First-principles data

When H atom loss from gas-phase CHI⁻ to give CI⁻ is calculated with ωB97M-V//ωB97X-D3(BJ) (remark: not checked against measurements), the dissociation energy at 0 K is 3.45 eV. When an O atom (bonded to 2 In and 2 Zn; 3.89 Å from the defect) at an O vacancy holding two H (charge +2; as one H on metal and a hydroxyl; the missing O was bonded to 4 In; nearest metals In at 2.0 Å, In at 2.3 Å, In at 2.4 Å, In at 2.7 Å and In at 3.6 Å) in amorphous In-Ga-Zn oxide (In:Ga:Zn = 2:1:1) is calculated with DFT (r2SCAN) (remark: such values missed their lab check; a learned potential made the glass), the ¹⁷O quadrupolar coupling constant C_Q is 1.92 MHz and the asymmetry parameter η of the electric field gradient tensor is 0.38. We ran rev-vdW-DF2//r2SCAN+rVV10 on the reaction Ge2H5* → GeH* + GeH4(g) (elimination from an adsorbed fragment; the group's GeH3 leaves with one of its own H atoms) at the two atoms of one dimer (Si-Ge2H5 and Si-H) on otherwise H-covered Si(001) with a (2×1) reconstruction (A = 2.36 nm² per surface cell) (remark: not checked against measurements) and found that its E_rxn to fully separated products is 1.46 eV, its ΔE(ads. products), pre-desorption reaction energy is 1.24 eV and its desorption energy E_des (gaseous product) is 0.22 eV. When Y on Al's site in wurtzite AlN [P63mc] (in its lowest form at each charge) is calculated with hybrid DFT (HSE06) (remark: not checked against measurements), the lowest principal value of the elastic dipole tensor for q = +1, EF = E_VBM (positive = expansive) is 14.0 eV, the intermediate principal value of the force dipole tensor (elastic dipole, positive for dilation of the crystal) in the +1 charge state, EF at the valence band top is 15.1 eV and the P_max(q = +1, EF = E_VBM), largest eigenvalue of the elastic dipole tensor (positive = expansion) is 19.0 eV. We ran B2GP-PLYP-D3(BJ)//ωB97X-D3(BJ) on the gas-phase dissociative electron attachment e⁻ + MoO(NMe2)2 → Mo(NMe2)2 + O⁻ (remark: not checked against measurements) and found that its thermochemical threshold at 0 K is 5.71 eV. We ran rev-vdW-DF2//r2SCAN+rVV10 on the reaction OH* + BuPO3H2 → O2P(OH)Bu* + H2O (BuPO3H2 = butylphosphonic acid) on methyl-terminated amorphous SiO₂ with residual OH (2.8 Si-CH₃ and 1.4 OH per nm²), a model of SiOCH (A = 1.45 nm² per cell) (remark: r2SCAN+rVV10 missed its lab check on barriers; one patch of a glass that a learned potential made; the slab may have a lower form) and found that its surface reaction barrier starting from the adsorbed state is 0.80 eV and its TS energy relative to separated reactants is -0.39 eV. We ran HSE06 on r2SCAN geometries on an O atom (of a hydroxyl; neighbours Zn at 1.93 Å (which has 4 O), Zn at 1.98 Å (5 O); H at 0.973 Å; 0.97 Å from the defect) at interstitial H (charge -1; as a hydroxyl; nearest metals Zn at 2.4 Å, Zn at 2.6 Å, In at 2.8 Å, Zn at 3.2 Å and In at 3.3 Å) in low-density amorphous InGaZnO₄ (5.53 g/cm³) (remark: such values missed their lab check; a learned potential made the glass; metals trap two of the electrons, and in HSE06 such forms are almost never as stable as charge +1) and found that its ¹⁷O quadrupolar coupling constant C_Q is -6.29 MHz and its asymmetry parameter η of the electric field gradient tensor is 0.68. We ran r2SCAN+rVV10 on a bilayer of GaSe-type Ga2SSe (Se-Ga-Ga-S from the bottom) on H-MoTe2 in AbA CaaC stacking (anion positions in capital letters, lowest plane first, strained to remove the lattice mismatch) (remark: not checked against measurements) and found that its energy relative to AbA BccB stacking is 7.26 meV per unit cell, its vdW gap d_vdW (atomic plane to atomic plane) is 3.494 Å, its electrostatic potential offset between vacuum plateaus (top minus bottom) is -131.6 mV, its interlayer shear frequency ωS in the rigid-layer model is 12.5 cm^-1, its rigid-layer LBM frequency is 24.4 cm^-1 and its net electron gain of the top layer from the bottom layer is -1.97 ×10¹² cm⁻². When the reaction SiHOC(CF3)(CHC(CF3)(O))* → SiOC(CF3)(CHC(CF3)(O))* + H* on Rh(111) is calculated with r2SCAN+rVV10//rev-vdW-DF2 (remark: not checked against measurements; the slab's lower magnetic state isn't used), the reaction energy relative to isolated adsorbed species, without coadsorbate interactions is -0.25 eV. When a Cl atom (bonded to B, and to Ru of the surface) of intact adsorbed BCl3 on O-precovered Ru(0001) (0.25 ML, hcp sites, 2×2) (θ = 0.99 nm⁻²) is calculated with PBEsol ΔSCF on r2SCAN+rVV10 geometries (remark: not checked against measurements; at best metastable, as a reacted form is lower), the Cl 2p3/2 binding energy shift relative to Cl bonded to B in gas-phase BCl₃ (work function of the adsorbate-free surface added) is -2.54 eV. We ran PBEsol on r2SCAN geometries on the carbon recoil atom in carborundum [No. 216] (individual trajectory, 184-atom cell, T = 0 K, struck atom bound to 4 Si atoms and given 20.6 eV of kinetic energy, directed about 3° from [111] and 68° from the direction of a bonding partner, Si atom 3.2 Å forward along the recoil axis at a lateral offset of 1.6 Å) (remark: not checked against measurements) and found that its stored energy of the relaxed damage is 5.80 eV. We ran BEEF-vdW on rev-vdW-DF2 geometries on an ordered monolayer of the alkyne C12H5F17 (R-C≡CH → RCC* + ½ H2, R = 1H,1H,2H,2H-perfluorodecyl) on pristine Mo(110) (1-molecule cell, 2.38 molecules/nm²) (remark: not checked against measurements) and found that its reaction energy per molecule relative to the uncoated surface and gas-phase molecules (negative = favorable) is -3.77 eV and its work function of the surface without the monolayer is 4.79 eV. When the reaction PH3(g) → PH2* + H* (dissociative adsorption; PH2 goes to the Ga atom and H to the Ge atom) at the two atoms of one dimer (bare Ge and bare Ga) on clean Ge(001)-2×1 (2.56 nm² cell) is calculated with rev-vdW-DF2//r2SCAN+rVV10 (remark: r2SCAN+rVV10 missed its lab check on barriers; the adsorbed state is at another site), the barrier height referenced to the adsorbed state is 1.16 eV. We ran CCSD(T)//ωB97X-D3(BJ) on the gas-phase insertion WOCl4 + SiCl2 → WO(SiCl3)Cl3 (remark: the same calculation in ωB97M-V missed its lab check on transition metals' reaction enthalpies) and found that its enthalpy change from reactants to products at 298 K is -162.0 kJ mol⁻¹. When an O vacancy holding one H (charge 0; as H on metal; the missing O was bonded to 3 Ga; nearest metals Ga at 1.7 Å, Ga at 1.9 Å, Ga at 2.2 Å, Zn at 3.1 Å and Ga at 3.1 Å) in amorphous oxide of Ga and Zn in the atomic ratio 2:1 is calculated with hybrid DFT (HSE06) (remark: not checked against measurements; a learned potential made the glass), the Eq − ½(E_(q−1) + E_(q+1)) (> 0: charge state q never stable) is 0.75 eV. When gaseous GeCl3(NiPr2)⁻ (doublet, anion of: trichloro(diisopropylamino)germane) is calculated with ωB97X-D3(BJ), the maximum Hirshfeld spin population ρs(Cl) is 0.22 and the Hirshfeld spin population on the diisopropylamido ligand is 0.09. We ran r2SCAN ΔSCF on r2SCAN+rVV10 geometries on a C atom (bonded to 3 H and C) of intact adsorbed EtSH on clean (100) surface of TiN (θ = 0.86 nm⁻²) (remark: not checked against measurements; the hole is probably overscreened in this small cell) and found that its core-level C 1s binding-energy shift (relative to C bonded to 3 H and C in gaseous EtSH, after adding the adsorbate-free surface's work function) is -1.66 eV and its final-state (screening) part of the C 1s shift (relative to C bonded to 3 H and C in gaseous EtSH, after adding the adsorbate-free surface's work function) is -2.24 eV. When the gas-phase dissociation Ti(SMe)4 → Ti(SMe)3 + SMe is calculated with r2SCAN-D4//ωB97X-D3(BJ) (remark: not checked against measurements), the BDE at 0 K is 3.14 eV. When the gas-phase reaction SiO → O + Si is calculated with ωB97M(2)//PBE0-D3(BJ) (remark: not checked against measurements), the molar enthalpy of reaction at 298 K is 798.3 kJ mol⁻¹. When Mo(CO)6 adsorbed on a full inhibitor layer of methanesulfonic acid (bound by MeSO3H + NH2* → CH3SO3* + NH3; 3.4 per nm²) on amorphous Si₃N₄ surface with 4.3 NH₂ nm⁻² and 4.3 NH nm⁻² (A = 1.16 nm² per cell) is calculated with ωB97M-V//r2SCAN+rVV10 (remark: not checked against measurements; one patch of a glass that a learned potential made; the slab has a lower form), the adsorption energy of the intact molecule, negative when bound is -0.73 eV. We ran r2SCAN + Landauer transport on the bcc Mo(110) / 4 atomic planes of hcp Ti(0001) / fcc Cu(111) junction (layers given from bottom to top, coincidence supercell of 10:9:12 surface cells, strain ≤ 1.9%, close-packed directions rotated by 0° then 29° from one crystal to the next) (remark: this method missed its lab check on sharp joins of pure metals; an idealized interface) and found that its specific resistance is 5.03 fΩ m², its 1 − T̄ for electrons incident from the lower Mo (T̄ = mean transmission probability) is 85.6 %, its mean probability of electron backscattering into the upper Cu for incidence from that side is 84.8 % and its area-normalized Landauer conductance is 0.1695 ×10¹⁵ S/m². When the aqueous equilibrium [Cu(H2O)6]²⁺ + C10H12N2O8⁴⁻ ⇌ [Cu(C10H12N2O8)]²⁻ + 6 H2O (ligand, in any protonation state: ethylenediaminetetraacetate) is calculated with ωB97M-V/SMD//B3LYP-D4 with 12 explicit outer waters (remark: this method missed its lab check; the method's mean absolute error on like measurements is 1.8 log units), the log₁₀ K_bind (25 °C) is 31.4 and the ΔrG° at 25 °C is -179.3 kJ mol⁻¹. We ran r2SCAN+rVV10 on rev-vdW-DF2 geometries on an ordered monolayer of the alcohol C12H26O (R-OH → RO* + ½ H2, R = dodecyl) on pristine Cu(111) (1-molecule cell, 3.64 molecules/nm²) (remark: this kind of calculation missed its lab check; such changes were mostly too negative) and found that its work function shift relative to the uncoated surface is -1.55 eV. We ran r2SCAN with HSE06 band edges on the Cl(O) defect in bixbyite indium sesquioxide (μi = μi(pure element) for every species) (remark: not converged with the cell's size; not checked against measurements) and found that its formation energy for EF in the middle of the band gap is 1.31 eV and its energetically most favorable charge state, Fermi level halfway between VBM and CBM is 1 e.